DFT results

| compound | symmetry | functional | incompressibility [GPa] |
|---|---|---|---|
| Mg3ZnSe4 | P-43m | GGA-PBEsol | 52 |